hexagonal Bi1 Po2 Tl1 [P63/mmc] by HSE06 with spin-orbit coupling => calculated energy gap 0.00 eV
orthorhombic Be2 Co1 O3 [Cmc21], double counting: following, kelvin: 600 by PBEsol+DMFT at 600 K => magnetic-ion share of the DMFT DOS at the gap edge where that share is smaller (0 if gapless or if a wide band sets the gap) 89 %, DMFT average long-lived local moment per Co atom 2.9 μ_B
rhombohedral Ge1 Ir2 Sr1 [R-3m] by DFT-r2SCAN => D_calc 12.27 g cm⁻³, energy of cohesion 5.48 eV atom⁻¹, electronic DOS g(E_F) 0.44 per eV per atom
rhombohedral Pd3 Rb1 Tl1 [R-3m] by DFT-r2SCAN => D_calc 6.53 g cm⁻³, decomposition energy (negative if stable) 170 meV per atom, energy of cohesion 3.05 eV atom⁻¹, electronic DOS g(E_F) 0.36 per eV per atom
orthorhombic Be2 H6 Mg1 [F222] by DFT-HSE06 => atomic volume 12.2 Å3/atom
orthorhombic chromium(III) oxychloride [Pmmn] by DFT-PBE => D_calc 3.15 g cm⁻³, decomposition energy (negative if stable) 23 meV per atom, energy of cohesion 4.49 eV atom⁻¹ [experiment: density = 3.5 g/cm³]
Ac3Ni3Bi4 [I-43d] by DFT-r2SCAN => calculated energy gap 0.00 eV
tetragonal P4 W5 [I4/m] by DFT-PBE => total magnetic moment per atom 0.00 μB per atom
orthorhombic Be1 C1 N2 [Cmc21] by AFQMC on cohesion (with the RPA's size correction) => cohesive energy from auxiliary-field quantum Monte Carlo 5.75 eV atom⁻¹, correlation share of E_coh 36 %
orthorhombic C1 Cr2 Fe1 [Pnma] by DFT-PBE => maximum local magnetic moment 1.01 μ_B, magnetization 0.00 T, abs(P(E_F)) 0.0 %, energy of the lowest non-ferromagnetic order relative to the ferromagnetic state -11 meV per magnetic atom
tetragonal As4 Cs1 Nd1 Ru4 [P4/mmm] by DFT-r2SCAN => D_calc 7.56 g cm⁻³, decomposition energy (negative if stable) 7 meV per atom, electronic DOS g(E_F) 0.38 per eV per atom
tetragonal Ba1 Co1 N1 [P42/mmc] by DFT-r2SCAN => atomic volume 18.9 Å3/atom